Simulation summary

Q: What does mBEEF give for a neutral Ti vacancy (site 2 of 3) in Ti6TaAlC4 in P-6m2 (48-atom cell, from the pure elements) (remark: doubtful: it includes the strain energy of another functional's geometry)?
A: The defect formation energy is 5.10 eV.

Q: What does AM05 give for a neutral interstitial N atom (Nᵢ) in Al₃PtTa₂ in R-3m (vs. pure elements, 24 atoms/cell) (remark: doubtful: it includes the strain energy of another functional's geometry)?
A: The defect formation energy is 0.37 eV.

Q: What does SevenNet-0 (machine-learned potential) give for Ge₃Se₂O₄ in P1?
A: The bulk modulus is 26 GPa.

Q: What does HSE06 hybrid DFT give for a neutral Al-on-Fe antisite in NaFeAlH6 in P312 (72-atom cell)?
A: The theoretical maximum bandgap in the neighbourhood of the Fermi energy is 3.331 eV and the theoretical energy separation between the highest filled and lowest empty states is 0.000 eV.

Q: What does HSE06 hybrid DFT give for Y substituting for Sr in Sr2Cu3InSn4 in C222 (1 in 6)?
A: The ΔE_sub is 0.10 eV.

Q: What does HSE12s give for the (001) MnTlCl₃ surface in Pnma (slab thickness = 7.2 Å)?
A: The net magnetic moment μ is 1.00 μ_B/atom.

Q: What does r2SCAN meta-GGA give for the (101) RhLaGeO surface in P4/nmm (slab thickness = 11.1 Å)?
A: The density of states N(E) averaged over approximately EF ± 0.2 eV is 0.195 states/eV per atom.

Q: What does SevenNet-l3i5 (machine-learned potential) give for a neutral Mn-on-Ga antisite in MnCoGa2 in I4/mmm (32-atom cell, from the pure elements) (remark: doubtful: it relaxed to a cell whose proportions differ from the given one's by over 8%)?
A: The defect formation energy is -0.07 eV.

Q: What does HSE12 give for the (10-10) surface of MgFe2 in P63/mmc (12.4 Å film)?
A: The work function is 3.82 eV.

Task: estimate the SCAN+rVV10 result for Ni₂Ba₆S₃O₅ in C2 (remark: doubtful: it includes the strain energy of another functional's geometry).
Answer: mixing energy relative to Ba₃NiO₄ and Ba₃NiS₄ in the R-3c structure 88.30 meV atom⁻¹

Q: What does r²SCAN+rVV10 give for Pb on the Mg site (PbMg) (4-fold site) in Mg₂Ge in P31m (1 of 18 replaced) (remark: doubtful: it includes the strain energy of another functional's geometry)?
A: The ΔE_sub is 1.71 eV.

Task: estimate the HISS result for the (110) MgBaH₄ surface in Cmcm (slab thickness = 3.9 Å).
Answer: theoretical bandgap 4.29 eV

Q: What does PET-OMat-S (machine-learned potential) give for Pd₃FeTi₄ in P4/mmm?
A: The C44 is 54.57 GPa, the polycrystalline Poisson's ratio ν (Hill average) is 0.363, the longitudinal wave velocity of the polycrystalline aggregate is 5.211 km/s, the vt (polycrystal) is 2.414 km/s and the Debye temperature derived from elastic moduli is 328.2 K.

Q: What does GGA-PBEsol give for Ca8Mg2In in Imm2?
A: The min. optical phonon freq. at Γ (imag. as negative) is 11.55 cm-1.

Q: What does rVV10 give for Sc₂Se in P6₃/mmc?
A: The density of states N(E) averaged over approximately EF ± 0.4 eV is 1.339 states/eV per atom.

Task: estimate the HSE06 hybrid DFT result for HfAg₂S₂Te in C2/m.
Answer: mean nearest-neighbour (NN) distance of tellurium for a coordination number of 6 3.009 angstrom

Task: estimate the BEEF-vdW result for the (11-20) SnGe₃Se₃Te surface in R3m (slab thickness = 10.1 Å) (remark: doubtful: it includes the strain energy of another functional's geometry).
Answer: E_surf 0.31 J m-2

Q: What does r2SCAN meta-GGA give for Pt on the Ag site (PtAg) (site 3 of 4) in Ag₇Pd₃ in P-1 (1 of 21 replaced)?
A: The density of states N(E) averaged over approximately EF ± 0.4 eV is 0.288 states/eV per atom.

Q: What does HSE12 give for the (11-20) Hf₃N₄ surface in R-3m (slab thickness = 8.5 Å)?
A: The electron affinity is 1.90 eV.

Q: What does HSE06 hybrid DFT give for the (001) CuCo₆Ti₅ surface in Immm (slab thickness = 18.1 Å) (remark: doubtful: it includes the strain energy of another functional's geometry)?
A: The E_surf is 2.47 J m-2.

Q: What does r²SCAN+rVV10 give for Cu on the Ga site (CuGa) in AlGa₂La₄ in R-3m (1 of 8 replaced)?
A: The density of states N(E) averaged over approximately EF ± 0.4 eV is 0.856 states/eV per atom.

Q: What does BEEF-vdW give for the (110) PtV₃N surface in C2/m (slab thickness = 10.6 Å)?
A: The density of states N(E) averaged over approximately EF ± 0.2 eV is 0.907 states/eV per atom.

Task: estimate the r²SCAN+D3(BJ) result for a neutral N vacancy in Al4CN2O in I-42m (40-atom cell).
Answer: theoretical maximum bandgap in the neighbourhood of the Fermi energy 1.851 eV and theoretical energy separation between the highest filled and lowest empty states 0.000 eV

Q: What does DFT-LDA give for Pt₃MnO₈ in R-3m (remark: not the ground state)?
A: The formation enthalpy is -1.00 eV atom⁻¹.